First-principles data

According to r2SCAN, Cd2SiF8 (C2/m) has a density of 4.879 g/cm³, a mean distance to the nearest neighbour of 1.897 Å, a lattice constant a of 9.116 Å, a lattice constant b of 6.893 Å, a lattice constant c of 4.428 Å and a β of the conventional cell of 97.89 °.